Calculations on atomic F adsorbed on bare CoSi2(111), ending in a Si-Co-Si trilayer (coverage 0.91 per nm²) with rev-vdW-DF2 (remark: not checked against measurements) yield an adsorption energy (negative if bound) of -5.03 eV and an adsorption energy (against half a free F2 molecule) of -3.85 eV.

Calculations on Al2 Pt3 Sr1 [P6/mmm] (r2SCAN structure) with r2SCAN + Boltzmann transport with a constant mean free path (remark: not checked against measurements) yield a transverse orbital magnetoresistance Δρ/ρ (averaged over three axes, with field times mean free path at 100 T nm) of 2.8 %, a transverse orbital magnetoresistance Δρ/ρ (averaged over three axes, with field times mean free path at 1000 T nm) of 62 %, a longitudinal orbital magnetoresistance Δρ/ρ (averaged over three axes, with field times mean free path at 100 T nm) of 1.4 % and a longitudinal orbital magnetoresistance Δρ/ρ (averaged over three axes, with field times mean free path at 1000 T nm) of 26 %.

With optB88-vdW//rev-vdW-DF2, we obtain for an adlayer of CH3C on Si-terminated NiSi2(111) (1.15 nm² cell) (remark: not checked against measurements; the surface itself rearranges; lies above a mixture of thinner and denser layers in rev-vdW-DF2) a mean formation energy per adsorbate (3.5 per nm², against CH4(g) and H2(g)) of 2.35 eV.

Calculations on the process LiI(g) + e⁻ → Li⁺(g) + I(g) + 2e⁻ with PBE0-D3(BJ)//ωB97X-D3(BJ) (remark: not checked against measurements) yield a thermochemical threshold energy at 0 K of 8.97 eV.

Calculations on Ar trapped at a vacancy in copper [Fm-3m] (Ar next to 12 Cu) with RPBE on rescaled r2SCAN geometries (remark: not checked against measurements; the small cell strains the interstitial, raising its energy) yield a binding energy of interstitial Ar to the vacancy (positive if they attract, without zero-point energy) of 3.60 eV and a binding energy of interstitial Ar to the vacancy (positive if they attract, with zero-point energy from r2SCAN) of 3.61 eV.

Calculations on the point defect Ge_Ti in tetragonal perovskite barium metatitanate with r2SCAN with HSE06 band edges + a polaron self-interaction correction (remark: the perfect host is probably unstable at 0 K) yield a zero phonon line (electron capture at charge +1) of 2.83 eV, a relaxation energy (electron capture at charge +1) of 0.96 eV, a mean phonon energy (electron capture at charge +1) of 55 meV, a lower bound on the Huang Rhys factor (electron capture at charge +1) of 17.4, a classical barrier to nonradiative capture (electron capture at charge +1) of 0.90 eV and an emission width at 300 K (electron capture at charge +1) of 0.61 eV.

Calculations on the point defect As_Al in ordered Sc0.125Al0.875N [Cm] (an ordered alloy, on the 2a site with 4 N neighbours at a mean 1.91 Å) with DD-RSH-CAM yield a distance from the As atom to its nearest neighbour, N (charge -4) of 2.04 Å and a displacement of the As atom from the lattice site (charge -4) of 0.94 Å.

Calculations on a P4mm PbTiO3(001) slab between two SrO-terminated SrNbO3(001) electrodes held at the same potential (17 cation planes thick, ending in TiO2, cubic perovskite SrNbO3 strained to fit the film, abrupt single-domain model, planes counted from the interface that the polarization points away from) with r2SCAN+rVV10 (remark: not checked against measurements) yield an out-of-plane polar cation-anion offset in cation plane 1 of 0.36 Å, an out-of-plane polar cation-anion offset in cation plane 2 of 0.44 Å, an out-of-plane polar cation-anion offset in cation plane 3 of 0.33 Å, an out-of-plane polar cation-anion offset in cation plane 4 of 0.44 Å, an out-of-plane polar cation-anion offset in cation plane 5 of 0.32 Å and an out-of-plane polar cation-anion offset in cation plane 6 of 0.42 Å.

With HSE06 on r2SCAN geometries, we obtain for Ag dissolved interstitially in a-Si:H with 10% H (charge 0, mean over cells) (remark: not checked against measurements; a learned potential made the glass; charge or spin leaves the guest in some cells; a saddle is unconfirmed; an electronic state is unsure) a barrier to migrate 10 Å from its lowest site of 1.44 eV.

Calculations on C2H4 on Al/Sc-terminated Al3Sc(111) with rev-vdW-DF2 (remark: this method missed its lab check) yield an adsorption energy (negative if bound) of -0.99 eV and a formation energy (against CH4(g) and H2(g)) of 1.37 eV.

With HSE06 (partly with r2SCAN force constants) + T-matrix and Boltzmann transport, we obtain for the point defect C_Zn in zinc monoxide (charge +2, C relaxed off the site, no free-carrier scattering, averaged over directions) (remark: the same calculation in r2SCAN missed its lab check on dopants that give free carriers; the defect's scattering is probably a little low; rough, as an atom is too loosely held to be harmonic) a lattice thermal conductivity at 300 K (1e17 defects/cm³) of 53.7 W/(m K), a lattice thermal conductivity at 300 K (1e18 defects/cm³) of 50.4 W/(m K), a lattice thermal conductivity at 300 K (1e19 defects/cm³) of 36.7 W/(m K), a lattice thermal conductivity at 300 K (1e20 defects/cm³) of 16.7 W/(m K) and a lattice thermal conductivity at 300 K (1e21 defects/cm³) of 5.05 W/(m K).

With transition-state theory on r2SCAN+rVV10, we obtain for one triplet O2 molecule in Si28B24N54C8H10 model of amorphous SiBCN with 8 at.% hydrogen (at one cell's bottleneck, in a ring of 7 Si, 4 B and 11 N atoms, centred 1.86 Å from the nearest atom of the undisturbed glass, closest contact O to H 2.14 Å) (remark: not checked against measurements; the glass is a bond-switching model; the search can miss sites where the gas takes an electron or reacts; may hold only below about 10^5 Pa; for the intact gas, which may also react with the glass; uncertain by an order of magnitude or more; a real film may be far more permeable) a log10 of the permeability in mol/(m s Pa) (that cell's, dilute gas, 25 °C) of -28.4.

Calculations on the point defect Fe_Al in alpha-aluminum(III) oxide with r2SCAN with HSE06 band edges (remark: this method missed its lab check on levels) yield a zero phonon line (hole capture at charge -1) of 4.58 eV, a relaxation energy (hole capture at charge -1) of 1.09 eV, a mean phonon energy (hole capture at charge -1) of 89 meV, a lower bound on the Huang Rhys factor (hole capture at charge -1) of 12.2, a classical barrier to nonradiative capture (hole capture at charge -1) of 2.82 eV and an emission width at 300 K (hole capture at charge -1) of 0.76 eV.

Calculations on the loss of one H atom from adsorbed C2H6 to the Rh(211) surface, leaving C2H5* and H* with rev-vdW-DF2 (remark: not checked against measurements) yield a reaction energy (each species adsorbed separately) of -0.29 eV.

Calculations on an unsupported 3-cation-layer Hf0.5Zr0.5O2 (101) slab cleaved from the tetragonal P42/nmc phase (indexed on a 3.6 × 3.6 × 5.2 Å cell, Hf and Zr in alternate planes, in-plane lattice relaxed, with areas as cut, bare) with HSE06 on r2SCAN+rVV10 geometries (remark: not checked against measurements) yield an energy of the crystal that it was cut from relative to the bulk monoclinic (P21/c) phase of 124.8 meV per cation.

With transition-state theory on rev-vdW-DF2//r2SCAN+rVV10, we obtain for the reaction SiH2I2 → SiH2I* + I* at a full inhibitor layer of aniline (bound by aniline → C6H6N* + ½ H2; 2.0 per nm²), less one molecule per cell, on clean (110) surface of tungsten (1.48 nm² cell, gas at 10 Pa) (remark: not checked against measurements; an upper limit; with estimated vibrations) a log10 of the reaction probability per collision (400 °C) of 0.0.

With ωB97M-V//ωB97X-D3(BJ), we obtain for the gas-phase dissociation InF3(C2H4)⁺ (rearranged) → InF3⁺ + C2H4 (remark: not checked against measurements) a dissociation energy at 0 K of 3.47 eV.

Calculations on the Al vacancy on Al-terminated D022 Al3Hf(101) (ideal cut, lowest-energy termination) with RPBE + transition-state theory with r2SCAN vibrations (remark: the same calculation in r2SCAN missed its lab check on pure metals' adatoms) yield a log10 of the defect's own diffusion coefficient in cm²/s at 300 °C (across [010]) of -7.7, a log10 of the surface mass-transport diffusivity δD in cm³/s at 100 °C (across [010], stoichiometric crystal) of -20.8, a log10 of the surface mass-transport diffusivity δD in cm³/s at 300 °C (across [010], stoichiometric crystal) of -16.8 and a log10 of the surface mass-transport diffusivity δD in cm³/s at 400 °C (across [010], stoichiometric crystal) of -15.7.

Calculations on the reaction F* + BuSH → SBu* + HF (BuSH = butanethiol) on (111)-oriented TiN terminated by a full monolayer of fluorine instead of the next plane of nitrogen (0.93 nm² cell, gas at 10 Pa) with transition-state theory on optB88-vdW//r2SCAN+rVV10 (remark: r2SCAN+rVV10 missed its lab check on sticking probabilities) yield a Arrhenius activation energy of the reaction from the adsorbed state (250 °C) of 1.73 eV, a log10 of the rate constant of the reaction from the adsorbed state in s⁻¹ (250 °C) of -5.6, a log10 of the reverse rate constant in s⁻¹ (250 °C) of -2.3 and a log10 of the reaction probability per collision (250 °C) of -18.0.

With RPBE//rev-vdW-DF2, we obtain for HCN* dissociation to CH* + N* on the NiSi(111) surface exposing both Ni and Si an activation barrier from the adsorbed reactant of 1.42 eV and an energy of the transition state relative to the gas-phase reactant of 0.09 eV.

With RPBE on r2SCAN+rVV10 geometries, we obtain for a ferroelectric o-phase (Pca21) Hf0.5Zr0.5O2 (111) layer between two grounded Ru (0001) contacts (6 cation planes thick, ordered alloy, hcp Ru strained to fit the film, abrupt single-domain model, polarization counted from cubic fluorite, with 1/2 F added for each outermost cation at its top interface, polarized away from the top interface) (remark: not checked against measurements) an out-of-plane electric field in the film (negative if it opposes the polarization) of 1.8 MV/cm.

Calculations on the aqueous cleavage of the Si-O bond of Si(OH)3-OSiH3 (a cluster model of SiO2) by water (helped by H3PO4) (3 further explicit waters, etchant at 1 mol/L, associative path) with r2SCAN-D4/SMD//B3LYP-D4 (remark: this method missed its lab check; in ωB97M-V/SMD it lies below a neighboring minimum, so is no barrier from that side) yield a Gibbs energy of the third transition state relative to the separated reactants (H transfer, 25 °C) of 62.1 kJ/mol and a Gibbs energy of the fourth transition state relative to the separated reactants (Si-O breaks, 25 °C) of 73.4 kJ/mol.

With harmonic transition-state theory on RPBE//rev-vdW-DF2, we obtain for the reaction (EtCp)* → cyclo[C(CHCH3)CHCHCHCH]* + H* on Al/Co-terminated CoAl(110) a log10 of the forward rate constant in s⁻¹ (200 °C) of 8.6, a log10 of the forward rate constant in s⁻¹ (300 °C) of 9.2, a log10 of the forward rate constant in s⁻¹ (400 °C) of 9.7 and a log10 of the backward rate constant in s⁻¹ (300 °C, per site at unit coverages) of 6.4.

With DFT (LDA), we obtain for 1L-NbOI2 (NbOI2-type) (at -4% biaxial strain, relaxed from a polar start) (remark: the same calculation in r2SCAN+rVV10 missed its lab check; it has no polar well) a polar displacement of the metals along the metal-oxygen chain axis of 0.000 Å.